the reaction CH3C(C)CCH2* + O* → CH3C(C)CCH* + OH* on Ru(0001) by harmonic transition-state theory on optB88-vdW//rev-vdW-DF2 (remark: the same calculation in rev-vdW-DF2 missed its lab check on barriers) => log10 of the forward rate constant in s⁻¹ (200 °C, per site at unit coverages) -2.2, log10 of the forward rate constant in s⁻¹ (300 °C, per site at unit coverages) 0.6, log10 of the forward rate constant in s⁻¹ (400 °C, per site at unit coverages) 2.5, log10 of the backward rate constant in s⁻¹ (300 °C, per site at unit coverages) 4.0